DFT results

At the rev-vdW-DF2 level, O solute at the Cu(111)∥BLG coincidence-lattice interface (solute coverage of one atom per 0.66 nm², surface unit cells matched 12:13, relative rotation 16.1°, -1.5% and -1.5% strain on graphene) (remark: the same calculation in r2SCAN missed its lab check; an idealized interface, with no sites tried inside the graphene) shows a W_sep(with solute) − W_sep(clean) per solute atom (Rice-Wang, solute on the graphene fracture surface) of 2.62 eV. According to rev-vdW-DF2, Ta(CH3O)3(NH3)* isomerization to Ta(CH3OH)(CH3O)2(NH2)* on ε-TaN(10-11) (N termination) (remark: the barrier may be too low, as DFT didn't follow the whole path) has a N–H distance in the transition state, breaking bond of 1.48 Å, an oxygen-hydrogen distance in the activated complex (bond being formed) of 1.10 Å, a ν‡ (magnitude of the imaginary frequency, fixed slab) of 398 1/cm, a total net Bader charge of the adsorbed species in the TS geometry of -0.13 e and an E_ZPE(TS) − E_ZPE(IS) of -0.13 eV. At the RPBE level, the Mo adatom on Al-terminated C2/m Al8Mo3(201) (top atoms shifted to the lowest form found in the cut's own cell, cell with β = 101°) (remark: the same calculation in r2SCAN missed its lab check on pure metals' adatoms; a lower form of the defect may exist; may not be converged with the cell's size; this form of the face wouldn't be stable in equilibrium) shows a diffusion barrier Em along [0-10] of 0.95 eV and an activation energy for diffusion along [0-10] (formation + migration), stoichiometric crystal at 300 °C of 1.62 eV. At the LAK on r2SCAN geometries level, silicon-doped P6₃mc GaN with 1.39% substitution on the gallium sublattice (6.1×10²⁰ dopant atoms/cm³) (periodic dopants in charge state q = 0, undoped lattice parameters from r2SCAN, w/o SOC) (remark: the same calculation in HSE06 missed its lab check) shows a height of the Fermi level above the valence band top of 3.619 eV, a shift of the absorption edge to higher energy of 1.041 eV, an electron effective mass from the plasma frequency of 0.374 mₑ and an unscreened plasma frequency of 1.50 eV. At the RPBE//r2SCAN+rVV10 level, the reaction SiH3CH3(g) → SiH2CH3* + H* (dissociative adsorption) at the two atoms of the upper terrace's last dimer (bare Si and bare Si) on otherwise H-covered Si(001)-2×1 with rebonded SB steps (4.73 nm² cell) (remark: r2SCAN+rVV10 missed its lab check on barriers) shows a transition-state energy relative to the adsorbed state of 0.20 eV, a transition state energy with respect to the isolated reactants of 0.26 eV, a backward reaction barrier of 2.03 eV and an energetic span of the reaction path (largest rise from any state to a later one) of 0.26 eV. At the TASK level, an O vacancy near the interface of amorphous Al2O3 on amorphous InGaZn4O7 (2.2 Å into the amorphous InGaZn4O7 from interface 1, at a site bonded to 4 Zn) (remark: one site in one model; shallow levels aren't counted; a lower structure may be missing) shows a stable charge state at the a-InGaZn4O7 VBM of 2 e and a stable charge state with the Fermi level at the conduction band minimum of a-InGaZn4O7 of 0.00 e. According to HSE06-D3(BJ)//r2SCAN+rVV10, bis(ethylcyclopentadienyl)ruthenium adsorbed on a full inhibitor layer of methanesulfonic acid (bound by MeSO3H + NH2* → CH3SO3* + NH3; 3.4 per nm²), less one molecule per cell, on amorphous Si3N4, surface groups: 4.3 NH2/nm² + 4.3 NH/nm² (1.16 nm² surface unit cell) (remark: not checked against measurements; one patch of a glass that a learned potential made; the slab has a lower form) has a molecular adsorption energy (negative if bound) of -0.98 eV. According to HSE06 + Boltzmann transport with a constant mean free path, the lanthanum aluminum bromide La4Al5Br2 in Cmmm, no. 65 (r2SCAN-relaxed structure, c < a < b) (remark: the same calculation in r2SCAN missed its lab check; so anisotropic that a polycrystal's value can lie far from the mean) has a 295 K Hall concentration (unsigned, from the mean Hall coefficient) of 0.471 ×10²² cm⁻³ and a Hall mobility μH at 295 K per nanometer of mean free path of 2.47 cm2/V·s. According to r2SCAN on PBEsol geometries, substitutional Zr on the W site at the 1/2⟨111⟩ screw dislocation in W in Im-3m, no. 229 (Burgers vector b = 1/2⟨111⟩, ξ = ⟨111⟩, linear defect density of 1 per 8.2 Å) (remark: this method missed its lab check) has a dislocation binding energy Eb (Eb > 0 means attraction) of 0.18 eV. According to r2SCAN+rVV10, one In atom on a free-standing pristine HfS2 monolayer with the octahedral 1T structure (transition state for permeation through the layer) has an absolute out-of-plane displacement from the sheet mid-plane of 0.57 Å, a Bader partial charge of indium of 0.43 e, a Hirshfeld magnetic moment of In of 0.21 μB, a total magnetisation of 1 μB, a shortest In–S interatomic distance of 2.54 Å and a shortest In–Hf interatomic distance of 2.69 Å. According to transition-state theory on r2SCAN+rVV10, a single Ru adatom on Cu(111) with a quarter monolayer of S (remark: not checked against measurements; functionals disagree on its spin; the added element's arrangement is assumed; the prefactor is assumed, and may be tenfold off) has a rate constant k_hop(25 °C) per path, easiest direction of 180 s⁻¹, a rate constant k_hop(100 °C) per path, easiest direction of 29000 s⁻¹, a rate constant k_hop(250 °C) per path, easiest direction of 1.1e+07 s⁻¹ and a rate constant k_hop(400 °C) per path, easiest direction of 3e+08 s⁻¹. According to B2GP-PLYP-D3(BJ)//ωB97X-D3(BJ), the gas-phase dissociative electron attachment e⁻ + SiHMeCl → SiHCl⁻ + CH3 (remark: not checked against measurements) has a thermochemical threshold at 0 K of 1.35 eV. At the HSE06 level, the palladium thallium selenide Pd3Tl2Se2 in R-3m, no. 166 (r²SCAN geometry) shows a ⟨vF⟩ of 5.23 ×10⁵ m/s. At the r2SCAN-D4//ωB97X-D3(BJ) level, the EI fragmentation pathway TeCl + e⁻ → Te⁺ + Cl + 2e⁻ (gas phase) (remark: not checked against measurements) shows a thermochemical threshold at 0 K of 11.75 eV. According to TASK, interstitial H near the interface of HfO2/SiO2 on Si(001) (0.7 Å into the Si from interface 1, the upper (001) face of Si against SiO2, bonded to 2 Si at charge +1, bonded to 1 Si at charge -1) (remark: one site in one model; shallow levels aren't counted) has a thermodynamically stable charge state with the Fermi level at the Si valence band maximum of 1 e and a q at EF = E_CBM of Si of -1 e. According to r2SCAN+rVV10, a single Mo atom adsorbed on the Co(0001) surface at 1/4 ML S coverage (remark: this method missed its lab check on metal adatoms; the added element's arrangement is assumed) has an atomic adsorption energy with respect to the isolated atom (negative means binding) of -5.101 eV. According to B3LYP-D4/C-PCM, the fourth transition state in the aqueous cleavage of the Si-O bond of Si(OSiH3)2(NH2)-OSiH3 (a cluster model of silicon oxynitride) by acid hydrolysis with H3O⁺ (3 further explicit waters, etchant at 1 mol/L, associative path; at this point: Si-O breaks) has a d(Si–O) for the bond to the leaving group of 2.348 Å and an absolute value of the imaginary frequency of 117 1/cm. At the LDA level, rocksalt-structured Al0.75Sc0.25N with substitutional B at a cation fraction of 12.5% (relaxed lattice parameters and positions (zero stress), one Al30Sc12B6N48 SQS, no configurational averaging) (remark: not checked against measurements) shows an a lattice parameter of 4.152 Å. According to PBEsol, t-phase HfO2 (space group P42/nmc) with 18.8 cation% Ge (relaxed lattice parameters and positions (zero stress), one Hf26Ge6O64 SQS, no configurational averaging) (remark: the same calculation in r2SCAN+rVV10 missed its lab check; the monoclinic phase is strongly distorted; the tetragonal cell is distorted, and is tetragonal only on average) has a total energy difference with respect to the monoclinic polymorph of 22.8 meV per formula unit. According to PBEsol, Be-substituted anatase TiO2 with 1 Be on the Ti sublattice and 1 vacancy on the O sublattice per 16 f.u. (minimum-energy configuration among those examined, no residual stress, sp. gr. P1, anatase parent-cell axes (a ≤ b), monodomain at constant strain and 0 K) (remark: the same calculation in r2SCAN+rVV10 missed its lab check; the cell is polar, so this may be a frozen ferroelectric's response) has an isotropic average of the static dielectric tensor of 41.7, a total (electronic + ionic) dielectric constant along a of 48.0, a b-axis static k value of 52.5 and a static εr along c of 24.7. At the ωB97M-V//ωB97X-D3(BJ) level, gaseous Ta(SH)2 (name: bis(sulfanyl)tantalum) (remark: a ground state's spin is unsure) shows a ΔE_relax (cation, neutral geometry → rearranged cation geometry) of -1.25 eV and an E(anion//anion) − E(anion//neutral) of -0.14 eV. At the r2SCAN+rVV10 level, a Mo atom (bonded to 6 F) of intact adsorbed MoF6 on clean Mo(110) surface (coverage = 0.89/nm2) (remark: at best metastable, as a reacted form is lower) shows a shortest Mo-F bond distance of 1.86 Å, a largest bonded Mo–F distance of 2.14 Å and a vertical position with respect to the top non-H surface atom prior to adsorption of 3.2 Å. At the RPBE on rescaled rev-vdW-DF2 geometries level, interstitial phosphorus just below the aluminum-terminated (100) surface of RuAl (1.4 P/nm², most stable site at a depth of 2.15–4.3 Å) (remark: the same calculation in rev-vdW-DF2 missed its lab check on pure metals; metastable, as a structure with a displaced host atom lies over 1 eV lower) shows an E_abs(P) vs. PH3(g) − 3/2 H2(g) (exothermic if < 0) of 2.89 eV and an energy relative to adsorbed P of 3.94 eV. According to r2SCAN+rVV10, AlMe2(OiPr) adsorbed on fluorinated monoclinic HfO2(-111), with 18.3 F per nm² (intact molecule, surface coverage 0.76 nm^-2) (remark: the surface is metastable, as it has a lower form; a bond of the surface opens) has a Bader charge on the adsorbate (net, positive for electron loss) of 0.28 e and an adsorption-induced vacuum level shift of -1.50 eV.